Mo<sub>3</sub>W<sub>4</sub>N<sub>7</sub> (P-6m2), P-6m2 atomic arrangement with 14% mixed pairs
functional: PET-OMat-S (machine-learned potential)
energy relative to the P-6m2 ordering with 21% unlike pairs: -0.220 meV atom⁻¹